Calculated properties

## Gd4Zr3O12 (P-1)
r2SCAN meta-GGA results
effective electron mass along a direction 3° from [010]: 3.8 mₑ
effective mass m_n* for electrons 15° away from the c axis: 11 mₑ
electron eff. mass (9° off the (100) normal): 42 mₑ

## Sr5Al2F16 (Ccce)
r²SCAN+SOC results
spin-orbit-induced spin splitting in the valence band: 0.00 meV
spin-splitting parameter α of the valence band: 0.00 eV Å
conduction band spin-splitting energy: 0.00 meV
spin-splitting coefficient α for conduction electrons: 0.00 eV Å

## rock-salt SnTe (Fm-3m)
r²SCAN+rVV10 results
Sn 5s orbital occupancy per atom: 1.9
occupied Sn 5s band centre relative to E_F: -6.79 eV
Sn 5p orbital occupancy per atom: 2.0
Te 5s orbital occupancy per atom: 1.8
occupied Te 5s band centre relative to E_F: -11.93 eV
Te 5p orbital occupancy per atom: 4.3

## Pd3Ag6Au2 (P-1)
r2SCAN meta-GGA results
mean net atomic charge of Pd from Bader analysis: -0.13 e
mean net atomic charge of Ag from Bader analysis: 0.14 e
mean net atomic charge of Au from Bader analysis: -0.22 e

## Ta4VMo5 (#123)
r2SCAN meta-GGA results
ρλ product along the least favorable axis: 8.52 ×10⁻¹⁶ Ω m²

## BaCa2Pd9 (R-3m)
r2SCAN meta-GGA results
L* (CIELAB colour): 80
a* coordinate in CIELAB color space: -1
CIELAB yellow-blue coordinate b*: 6
C*: 6

## BaCa4Mg (#123)
r2SCAN meta-GGA results
ρλ product along the least favorable axis: 61.7 ×10⁻¹⁶ Ω m²
spin polarization of the current: 1 %

## Al5S8 (#216)
r2SCAN meta-GGA results
interband imaginary permittivity ε″ at 0.5 eV: 13
interband imaginary permittivity ε″ at 0.75 eV: 8.7
interband imaginary permittivity ε″ at 1 eV: 3.1
interband imaginary permittivity ε″ at 1.25 eV: 1.7
interband imaginary permittivity ε″ at 1.5 eV: 1.6
interband imaginary permittivity ε″ at 2 eV: 0.16

## Zn5GaAl2 (Immm)
r2SCAN meta-GGA results
Zn 3d orbital occupancy per atom: 10
occupied Zn 3d band centre relative to E_F: -7.89 eV
Ga 4s orbital occupancy per atom: 1.3
occupied Ga 4s band centre relative to E_F: -5.55 eV
Ga 4p orbital occupancy per atom: 2.3
occupied Ga 4p band centre relative to E_F: -4.41 eV

## KNa3H4 (#139)
r2SCAN meta-GGA results
mean net atomic charge of K from Bader analysis: 0.74 e
mean net atomic charge of Na from Bader analysis: 0.84 e
mean net atomic charge of H from Bader analysis: -0.81 e

## CaNbIr2Al (I-4m2)
r2SCAN meta-GGA results
Ir–Al nearest-neighbor distance: 2.56 Å
Nb–Ir nearest-neighbor distance: 2.56 Å
Ca–Ir nearest-neighbor distance: 3.21 Å

## Na3AlS3 (#14)
r2SCAN meta-GGA results
Al 3p orbital occupancy per atom: 1.7
S 3p orbital occupancy per atom: 5.1
barycentre of the filled part of the S 3p band referenced to the valence band edge E_v: -1.33 eV

## Hf4Ni2Al5 (#10)
r2SCAN meta-GGA results
average volume per atom: 17.3 Å^3/atom

## Ca4AlTi3Si4O19F (#2)
r2SCAN meta-GGA results
average volume per atom: 11.3 Å^3/atom

## G-phase Ta6Co16Si7
r2SCAN meta-GGA results
E_f: -0.48 eV per atom

## LuVO3 (Pnma)
r²SCAN+U results
valence band edge splitting ΔE_v between spin channels: 2.39 eV
onset of opposite-spin states above the bottom of the conduction band: 0.98 eV